First-principles data

At the r²SCAN+rVV10 level, monoclinic Mg(H2PO4)2·2H2O (P21/c, monoclinic) shows an avg. Bader charge (Mg) of 1.79 e, an avg. Bader charge (H) of 0.66 e, an avg. Bader charge (P) of 3.89 e and an avg. Bader charge (O) of -1.48 e. According to r²SCAN+rVV10, monoclinic VSbTe4 (C2/m, monoclinic) has a V-projected spin moment magnitude from a calculation with spin-orbit coupling of 1.79 μ_B and a total m_s (with SOC) of 1.53 μB per formula unit. At the r2SCAN meta-GGA level, Sc2Rh5B4 (Fmmm) shows an unsigned quadrupole coupling constant (QCC) of B of 0.910 MHz and a B NQR frequency ν_NQR (highest line) of 0.511 MHz. According to r2SCAN meta-GGA, Rh3PtGe4 (Pm) has an incompressibility of 174 GPa. At the r2SCAN meta-GGA level, monoclinic Ca3Zn2Sn4 (C2/m, monoclinic) shows a CIELAB lightness L* of 79, a color coordinate a* of 0.00, a CIE b* of -3 and a CIELAB chroma C* of 3. According to r²SCAN+rVV10, triclinic C12H28Cs2MgN12O22 (P-1, triclinic) has a theoretical density of 2.21 g/cm3. According to r²SCAN + spin-orbit coupling, rhombohedral Cd4ZnSe5 (R3m, rhombohedral) has a spin splitting ΔE_VB of 1 meV and a conduction-band spin splitting Δ_c of 0.00 meV. According to r2SCAN meta-GGA, hexagonal Sr4Mg3Al5 (P63/mmc, hexagonal) has an imaginary part of the interband dielectric function at 3 eV of 11 and an imaginary part of the interband dielectric function at 5 eV of 3.3.